Calculated properties

Ba5SnTe6 in C2/m, Te vacancy, site 4i at 0.26 0 0.74, in the growth that favours it most / r2SCAN+rVV10 with HSE06 band edges (remark: further charges may be stable) / defect formation energy with E$_F$ halfway between the VBM and CBM: 2.37 eV
zinc-blende ZnSe in F$\bar{4}$3m, No. 216, Ni$_\text{Zn}$ defect, in the growth environment that most promotes this defect / r2SCAN with HSE06 band edges (remark: further charges may be stable) / defect formation energy with E$_F$ halfway between the VBM and CBM: 0.45 eV
BiZn2VO6 in P-1, Zn on Bi's site, in the growth that favours it most / r2SCAN with HSE06 band edges / defect formation energy with E$_F$ halfway between the VBM and CBM: 1.41 eV
Mg$_8$B$_5$N$_{10}$I in Imma, No. 74, I$_\text{N}$ defect, 16j site at (0.14, 0.12, 0.1), most favorable growth conditions for the defect / r2SCAN with HSE06 band edges (remark: further charges may be stable) / defect formation energy with E$_F$ halfway between the VBM and CBM: 3.08 eV
CaIn$_2$F$_8$ in C2/m, No. 12, H$_\text{i}$ defect, in the growth environment that most promotes this defect / r2SCAN with HSE06 band edges / defect formation energy with E$_F$ halfway between the VBM and CBM: -0.46 eV
monoclinic Li$_3$BN$_2$, Ce$_\text{Li}$ defect, Wyckoff position 4e (0.25, 0.52, 0.5), at the chemical potential limit most favorable to the defect / r2SCAN with HSE06 band edges (remark: further charges may be stable) / defect formation energy with E$_F$ halfway between the VBM and CBM: 2.21 eV
Sr2MgBiSb in Cmc21, C on Bi's site, in the growth that favours it most / r2SCAN+rVV10 with HSE06 band edges (remark: further charges may be stable) / defect formation energy with E$_F$ halfway between the VBM and CBM: 2.54 eV
Ag$_{10}$Si$_3$S$_{11}$ in P$\bar{1}$, No. 2, Sr$_\text{Ag}$ defect, 2i site at (0.39, 0.97, 0.3), under the growth conditions most favorable for the defect / r2SCAN with HSE06 band edges (remark: further charges may be stable) / defect formation energy with E$_F$ halfway between the VBM and CBM: 1.10 eV
weberite Ca$_2$Sb$_2$O$_7$, H$_\text{i}$ defect, in the growth environment that most promotes this defect / r2SCAN with HSE06 band edges (remark: further charges may be stable) / defect formation energy with E$_F$ halfway between the VBM and CBM: -0.12 eV
KBi2CuS4 in Cmc21, interstitial H, in the growth that favours it most / r2SCAN with HSE06 band edges (remark: further charges may be stable) / defect formation energy with E$_F$ halfway between the VBM and CBM: 0.88 eV
Hf2RuPdBi2 in I-42d, Te on Bi's site, in the growth that favours it most / r2SCAN with HSE06 band edges (remark: further charges may be stable) / defect formation energy with E$_F$ halfway between the VBM and CBM: 0.66 eV
ordered CaHf$_{0.5}$Zr$_{0.5}$O$_3$ in P2$_1$/c, No. 14, H$_\text{i}$ defect, in the growth environment that most promotes this defect / r2SCAN with HSE06 band edges (remark: further charges may be stable) / defect formation energy with E$_F$ halfway between the VBM and CBM: 0.90 eV